Simulation summary

| Compound | Case | Functional | Remark | Mixing energy relative to isostructural TaNbTe2Se2 and TaSnTe2Se2 sheets [meV/atom] |
|---|---|---|---|---|
| Ta2NbSnTe4Se4 | 2D form | DFT-PBE | doubtful: the cell and its end members may not have kept one structure | 45.44 |